Simulation summary

Si$_3$AsP$_2$, 2D sheet by PET-OMAD-S (machine-learned potential) -> mixing energy relative to isostructural SiP and SiAs sheets 3.728 meV atom⁻¹